Calculations on Sr7Pt7GaAlF48 in P1 with r2SCAN0 yield a magnetization M of 0.00 μB per atom.
Calculations on orthorhombic ZnAlSbTe in Pmn2<sub>1</sub>, #31 with r2SCAN+rVV10 yield a magnetization M of 0.00 μB per atom.
Calculations on trigonal Y<sub>7</sub>Sc<sub>4</sub>SbN<sub>12</sub> in P3m1, #156 with r2SCANh yield a magnetization M of 0.00 μB per atom.
Calculations on trigonal Sc<sub>3</sub>Hf<sub>2</sub>TiC<sub>4</sub> in P3m1, #156 with DFT-r2SCAN yield a magnetization M of 0.00 μB per atom.
With r2SCANh, we obtain for triclinic Ga<sub>16</sub>RhSn<sub>6</sub>TaO<sub>40</sub> in P1, #1 a magnetization M of 0.00 μB per atom.
With DFT-r2SCAN, we obtain for Pt4Ga3Ge4 in P63/mmc a magnetization M of 0.00 μB per atom.
Calculations on monoclinic SrV<sub>2</sub>F<sub>12</sub> in P2<sub>1</sub>, #4 with r2SCAN+U+rVV10 yield a magnetization M of 0.00 μB per atom.
With HSE06+D3, we obtain for monoclinic Mn<sub>16</sub>O<sub>48</sub>ICl<sub>15</sub> in Pm, #6 a magnetization M of 0.00 μB per atom.
Calculations on orthorhombic LiPaO<sub>3</sub> in Cmcm, #63 with DFT-r2SCAN yield a magnetization M of 0.00 μB per atom.
With DFT-r2SCAN, we obtain for tetragonal SrLaAlTiO<sub>6</sub> in P4mm, #99 a magnetization M of 0.00 μB per atom.
Calculations on trigonal Ni<sub>2</sub>ReTe<sub>6</sub> in P-31m, #162 with DFT (LDA) yield a magnetization M of 0.00 μB per atom.
With DFT-r2SCAN, we obtain for monoclinic Ba<sub>2</sub>Ir<sub>3</sub>O<sub>10</sub> in C2/m, #12 a magnetization M of 0.00 μB per atom.